DFT results

PET-OMat-S (machine-learned potential) run on AlLa2 (Pnma) finished: shear modulus (Hill average) = 15.73 GPa, Young's modulus (Hill average) = 41.61 GPa, Poisson's ratio (Hill average) = 0.323, longitudinal speed of sound in a polycrystal = 3.310 km/s, transverse speed of sound in a polycrystal = 1.693 km/s, elastic Debye temperature = 180.3 K
MACE-MPA-0 (machine-learned potential) run on BiNaO6Ta2 (Fm-3m) finished: shear modulus (Hill average) = 71.84 GPa, Young's modulus (Hill average) = 191.6 GPa, elastic constant C11 = 358.9 GPa, elastic constant C12 = 108.8 GPa, elastic constant C44 = 48.70 GPa, Poisson's ratio (Hill average) = 0.334
SevenNet-0 (machine-learned potential) run on InOSc3 (Pm-3m) finished: shear modulus (Hill average) = 40.55 GPa, Young's modulus (Hill average) = 106.6 GPa, elastic constant C11 = 171.9 GPa, elastic constant C12 = 58.02 GPa, elastic constant C44 = 32.21 GPa, Poisson's ratio (Hill average) = 0.315
PET-OMat-S (machine-learned potential) run on Cl5GaNa4 (C2/m) finished: shear modulus (Hill average) = 12.20 GPa, Young's modulus (Hill average) = 30.97 GPa, Poisson's ratio (Hill average) = 0.270, longitudinal speed of sound in a polycrystal = 4.084 km/s, transverse speed of sound in a polycrystal = 2.294 km/s, elastic Debye temperature = 262.5 K